formula; case; functional; remark; solute segregation energy, referenced to a substitutional site in bulk Rh (negative values favour segregation) [eV]
In at the Σ5 (310)[001] symmetric tilt grain boundary in fcc Rh; substituting for Rh 1.8 Å from the boundary plane, one solute atom per 0.91 nm²; r²SCAN; this method missed its lab check; -0.11